{"formula": "Fe4Pd4Pt", "sg": "I4/mmm, tetragonal", "xc": "r²SCAN", "DOS(EF) (with SOC) [per eV per atom]": 0.74}